Computed values

RbTlSc2S4 (P-6m2, hexagonal) was studied in BLYP (remark: doubtful: it includes the strain energy of another functional's geometry), where its formation energy equals -1.7 eV per atom.
ordered RuRhCuAl0.5Ga0.5 (P4mm, tetragonal) was studied in hybrid DFT (HSE06) (remark: doubtful: it includes the strain energy of another functional's geometry), where its formation energy equals -0.2 eV per atom.
Sc4CAs2 (I4/mmm) was studied in r²SCAN+SOC, where its formation energy equals -1.1 eV per atom.
Ag4CuIn (F-43m, cubic) was studied in DFT (PBEsol), where its formation energy equals 0.2 eV per atom.
Within DFT (LDA), CeAu2Ga2 (I4/mmm) is found to have a formation energy of -0.6 eV per atom.
Mg3MnN2O (P4/mmm, tetragonal) was studied in DFT (PBEsol), where its formation energy equals -1.1 eV per atom.
Within r²SCAN+D3(BJ), C8H6N2O2S4 (P-1) is found to have a formation energy of -0.2 eV per atom.
Within DFT (PBEsol), CdTi2C (R-3m, rhombohedral) is found to have a formation energy of -0.6 eV per atom.
Within r²SCAN+D3(BJ), C34H54Te2 (P-1) (remark: doubtful: the cell isn't fully relaxed) is found to have a formation energy of -0.1 eV per atom.
Within PET-OMat-S (machine-learned potential), TaMoW6 (Cmmm, orthorhombic) is found to have a formation energy of -0.1 eV per atom.
Within rSCAN, LaAuAl (P-6m2, hexagonal) is found to have a formation energy of -0.8 eV per atom.
Within PET-OMat-S (machine-learned potential), USb (Fm-3m, cubic) is found to have a formation energy of -0.2 eV per atom. Experimentally, it has a formation enthalpy of -0.718 eV/atom (298.15 K, direct reaction calorimetry).
Within DFT (r2SCAN), AgCuHgSnTe4 (I-4, tetragonal) is found to have a formation energy of -0.2 eV per atom.
Within PET-MAD-S 1.6 (machine-learned potential), BeCd5S4Te2 (P3m1, trigonal) is found to have a formation energy of -0.7 eV per atom.
Within AM05, Cs2PtC6N6 (P-31m, trigonal) (remark: doubtful: it includes the strain energy of another functional's geometry) is found to have a formation energy of 0.1 eV per atom.
Sc2TiIn (P4/mmm, tetragonal) was studied in PET-OMat-S (machine-learned potential), where its formation energy equals -0.2 eV per atom.
AgVO3 (R-3, rhombohedral) was studied in DFT (PBEsol), where its formation energy equals -1.7 eV per atom.
CdHg3Zn3Te7 (R3m, rhombohedral) was studied in SevenNet-l3i5 (machine-learned potential), where its formation energy equals -0.3 eV per atom.
Within MS-B86bl, ordered Hg0.75Zn0.25Se0.5Te0.5 (Pmm2, orthorhombic) (remark: doubtful: it includes the strain energy of another functional's geometry) is found to have a formation energy of -0.3 eV per atom.
Within DFT (PBEsol), YRh2GaSi (P4/nmm, tetragonal) is found to have a formation energy of -1.0 eV per atom.
Within SCAN, LaPtGaN (P4/nmm) (remark: doubtful: it includes the strain energy of another functional's geometry) is found to have a formation energy of -1.2 eV per atom.
Within hybrid DFT (HSE06), Ba8Cu3Pd3Zn2 (P1, triclinic) is found to have a formation energy of -0.3 eV per atom.
Within hybrid DFT (HSE06), La3Pd2O7 (I4/mmm, tetragonal) (remark: doubtful: it includes the strain energy of another functional's geometry) is found to have a formation energy of -2.1 eV per atom.
HfPtGe (P-62m, hexagonal) was studied in vdW-DF2, where its formation energy equals -0.6 eV per atom.
ordered Cd2SnS1.5Se1.5 (Cm, monoclinic) was studied in BLYP (remark: doubtful: it includes the strain energy of another functional's geometry), where its formation energy equals -0.5 eV per atom.
Within vdW-DF3-opt1, PtCu (C2/m) (remark: doubtful: it includes the strain energy of another functional's geometry) is found to have a formation energy of -0.1 eV per atom.
Within SevenNet-l3i5 (machine-learned potential), Hg2Ge2PAs3 (C2) (C2 order with 42% unlike pairs) is found to have a formation energy of 0.0 eV per atom.
Ca2MgPd4Al3 (P-4m2, tetragonal) was studied in DFT (PBEsol), where its formation energy equals -0.7 eV per atom.
Ta4VW5 (P4/mmm) was studied in DFT (r2SCAN), where its formation energy equals -0.1 eV per atom.
C6H14N4O4Te2 (P-1, triclinic) was studied in rVV10, where its formation energy equals -0.4 eV per atom.
Within PET-OMat-S (machine-learned potential), ordered Zr0.5Ti1.5Si (Fmm2, orthorhombic) is found to have a formation energy of -0.7 eV per atom.
IrSnTe4 (P2/m, monoclinic) was studied in RPA@r²SCAN, where its formation energy equals -0.3 eV per atom.